Simulation summary

ZrSnS4 (I-4) / MACE-MPA-0 (machine-learned potential) (remark: doubtful: it relaxed to a cell whose proportions differ from the given one's by over 8%) / minimum optical phonon frequency ω_min at the Γ point (imaginary modes negative): 51.81 cm⁻¹
CaCl2-type calcium bromide / GGA-PBEsol / minimum optical phonon frequency ω_min at the Γ point (imaginary modes negative): 36.31 cm⁻¹ / average ε_∞: 3.312 / orientationally averaged refractive index in the long-wavelength limit: 1.820
ordered Zr₀.₅Ti₀.₅S₂ (P3̄m1), +2% (0001) biaxial strain / PBE+D3(BJ) / minimum optical phonon frequency ω_min at the Γ point (imaginary modes negative): 35.41 cm⁻¹
2H-WSSe, +2% (0001) biaxial strain / PET-OMat-S+D3(BJ) (machine-learned potential) / minimum optical phonon frequency ω_min at the Γ point (imaginary modes negative): 23.73 cm⁻¹